Calculated properties

crystal	space group	case	theory	result
bare Ge(100), with buckled dimers (p(2×2))	-	surface Ge atom (bonded to 3 Ge, and to O of the adsorbate; 0.7 Å below the adsorbate-free surface's top heavy atom) beside intact adsorbed acetic acid, coverage 0.78 per nm²	r2SCAN on r2SCAN+rVV10 geometries	atoms-in-molecules (AIM) charge on Ge in the ground state 0.31 e; Bader charge on Ge in the core-hole state, including the charge of the hole 0.13 e
α-quartz GeO2	P3121	Si on Ge's site, charge 0, atom: Ge with 4 O at 1.74 to 1.76 Å, 3.1 Å from the defect	DFT (r2SCAN)	QTAIM atomic charge of Ge in the ground state 2.53 e; Δq_Bader(Ge) relative to the pristine bulk 0.01 e